First-principles data

formula	space group	case	method	remark	result
Li2GeTe2	Pmn21, orthorhombic	gap: HSE06, wavelength: 1550, thickness: 500	r2SCAN+rVV10 with independent particles and HSE06's gap, where absorption reaches 1 per μm	by direct transitions alone, 0.05 eV above the indirect gap	E(α = 1 μm⁻¹) 1.27 eV
hexagonal BiRb3	P63/mmc, hexagonal	-	r2SCAN with spin-orbit coupling	-	E_inv (r2SCAN, negative for inverted bands) -0.02 eV
AlLi3F6	C2, monoclinic	-	DFT-r2SCAN	-	volume per atom 9.8 A^3/atom
Y2ScSi2	P4/mbm	-	DFT-r2SCAN	-	magnetic moment 0.12 μB/atom
K2Cd3Br8	R-3m	-	r2SCAN+rVV10	-	mass per unit volume 4.10 g/cm3; formation energy ΔE_cp relative to the most competing phases 33 meV atom⁻¹; atomisation energy per atom 2.68 eV atom⁻¹
Cd4KAs3	R-3m, rhombohedral	-	DFT-r2SCAN	-	mass per unit volume 5.60 g/cm3; formation energy ΔE_cp relative to the most competing phases -26 meV atom⁻¹; atomisation energy per atom 2.07 eV atom⁻¹; DOS at E_F 0.01 per eV per atom
Tl3Cu3Ta2S8	C2	-	DFT-r2SCAN	-	electron effective mass m* 1.42 m_e
AlNaGeO4	I-4, tetragonal	-	DFT-r2SCAN	-	clamped-ion dielectric permittivity ε(∞) 2.50; minimum optical phonon frequency at q = 0 128 cm^-1; maximum phonon frequency ω_max at Γ (with NAC) 950 cm^-1; mean infrared-active phonon frequency 203 cm^-1
InSnTe	P3m1	wavelength: 300, thickness: 10	PBEsol, for the best-conducting or the mean polarisation	-	energy of the first plasmon for the polarisation of highest conductivity or averaged over polarisations 13.32 eV
AlInSiS4	Fdd2, orthorhombic	-	DFT-r2SCAN	-	calculated Kane energy at the minimum direct band gap 0.00 eV
AlAg5O2	P-3m1, trigonal	-	DFT-r2SCAN	-	magnetic moment 0.00 μB/atom
TlSbI4	P21, monoclinic	-	HSE06+D3	-	calculated E_g 2.20 eV
AgTe2	P-3m1	-	r2SCAN+rVV10, for the best-conducting or the mean polarisation	-	energy of the first plasmon for the polarisation of highest conductivity or averaged over polarisations 7.00 eV
CrAgSe2	R3m, rhombohedral	-	r2SCAN+rVV10, averaged at 300 K	-	average hole effective mass 0.95 m_e
CsRbHfF6	F-43m	-	DFT-r2SCAN	-	volume per atom 20.5 A^3/atom
Cu2CsI3	Cmcm, orthorhombic	-	a calculation of effective masses (r2SCAN on HSE06's structure, without spin-orbit coupling)	-	average hole effective mass 7.96 m_e; electron density-of-states effective mass 0.29 m_e; electron effective mass in the lightest direction 0.29 m_e; electron effective mass in the heaviest direction 0.32 m_e; energy separation to the next conduction band at the CBM 0.67 eV; m*_DOS,h 5.49 m_e
AcSbTe	I4/mmm	-	DFT-r2SCAN	-	width of the spectral range with hyperbolic behavior 1.52 eV; CIELAB chroma 23; CIELAB L* 54; a* (redness/greenness) 21; b* color value (+ yellow, − blue) -8; minimum ħω_p over polarizations 0.80 eV
ordered W0.5Mo0.5O3	P4mm, tetragonal	-	r2SCAN+D4	-	magnetic moment 0.00 μB/atom
cubic BaCl2	-	-	DFT-HSE06	-	calculated E_g^dir 6.92 eV
SnBa4S4F4	I-42m, tetragonal	-	DFT-r2SCAN	-	maximum phonon frequency ω_max at the Gamma point (no NAC) 359 cm^-1; dominant Raman peak position (120–400 cm⁻¹ window) 338 cm^-1; Raman scattering efficiency of the strongest peak in the 120–400 cm⁻¹ range 307.4 10⁻⁹ per cm and steradian; Raman efficiency summed over all non-longitudinal modes between 120 and 400 cm⁻¹ 788.2 10⁻⁹ per cm and steradian; peak area of the strongest Raman mode in the 120–400 cm⁻¹ region normalized to the area of the entire spectrum 36 %
Mg5Sb2Te2	P-3m1, trigonal	-	DFT-r2SCAN	-	electron effective mass m* 0.30 m_e
ordered Mg0.6Zn0.4O	I4/mmm, tetragonal	-	DFT-r2SCAN	-	electron density-of-states effective mass 0.30 m_e; electron effective mass in the lightest direction 0.30 m_e; electron effective mass in the heaviest direction 0.32 m_e; energy separation to the next conduction band at the CBM 2.30 eV; m*_DOS,h 4.79 m_e; hole effective mass in the lightest direction 0.61 m_e
TlSe-type InGaTe2	I4/mcm	-	r2SCAN+rVV10	-	−ε_1/ε_2 at 1064 nm 0.00; reflectance R at λ = 1064 nm 39 %; T_vis (daylight, 10 nm thick film) 24 %; reflectance contrast between polarisations at 1064 nm 1 points
BePbB2O5	P21/c, monoclinic	temperature: 300	DFT-r2SCAN	-	r2SCAN-BTE phonon thermal conductivity at 300 K, maximised over all directions 3.68 W/m-K; κ_L (avg., isotopically pure, 300 K, r2SCAN-BTE) 2.85 W/m-K; Γ_4ph/Γ_total of heat-carrying phonons at 300 K (r2SCAN, BTE) 8 %; MFP below which phonons contribute 50% of κ_lat at 300 K (r²SCAN, BTE) 4.6 nm